When the reaction Ru(chd)(CO)3* → Ru(CO)3* + chd* on Ru(0001) precovered with 7.5 O per nm² (1.59 nm² cell, chd: 1,3-cyclohexadiene) is calculated with rev-vdW-DF2 (remark: this method missed its lab check on clean surfaces' barriers; only an estimate, as no saddle converged; the clean surface's value is doubtful), the change in transition-state energy from the clean surface, with both energies relative to the gas is 2.00 eV.
We ran optB88-vdW//rev-vdW-DF2 on the reaction HCOOH* → HCOO* + H* on Mo(110) precovered with 10.7 O per nm² (1.12 nm² cell) (remark: the same calculation in rev-vdW-DF2 missed its lab check on clean surfaces' barriers; the layer has a lower arrangement that the search missed; counts from the reactant's rearranged layer; the top may be too high, as its layer is in a higher form than the reactant's) and found that its change in transition-state energy from the clean surface, with both energies relative to the gas is 0.89 eV.